Calculated properties

gas-phase reaction Rh(acac)(C2H4)2 → Rh(acac)(C2H4) + C2H4, acac: acetylacetonato by PBE0-D3(BJ) => Rh-C bond distance to the departing ligand in the reactant complex 2.101 Å, cumulative Wiberg-Mayer bond order of the leaving ligand to the remaining fragment 1.10, net charge on the dissociating ligand in the undissociated reactant from Bader analysis -0.05 e, electronic dissociation energy with fragments kept at their geometries in the reactant 229 kJ mol⁻¹